Calculations on monoclinic ordered In0.75Al0.25P [Cm] with PBEsol yield a ⟨d_NN⟩ (P site, 4-fold coordination) of 2.501 Å.

Calculations on MgO (magnesium oxide) with revPBE+D3(BJ) yield a calculated min. direct gap of 5.009 eV. Experimentally, it has a band gap of 7.8 eV (direct).